- GaBi<sub>5</sub> in C2/c, 6 GPa: HSE06+D3(BJ) density of states within about 0.4 eV of the Fermi level 0.426 states/eV per atom
- Ba<sub>2</sub>AlSbO<sub>6</sub> in Fm-3m: DFT (LDA) (remark: doubtful: it includes the strain energy of another functional's geometry) formation energy -2.8 eV per atom